Computed values

When CaInI3 in R3m is calculated with r2SCAN meta-GGA, the calculated min. direct gap is 3.838 eV.
We ran HSE06 hybrid DFT on CsRbMgH4 in Cmcm, No. 63 and found that its calculated min. direct gap is 4.335 eV.
When MgZnGa2Al2O8 in Imm2, No. 44 (under biaxial strain of -1.5% in the (001) plane, other dimensions fixed) is calculated with GW (G₀W₀@r²SCAN), the calculated min. direct gap is 6.429 eV and the median optical transition energy is 14.58 eV.
We ran B3LYP on MgCN2 in R-3m, No. 166 and found that its calculated min. direct gap is 6.319 eV.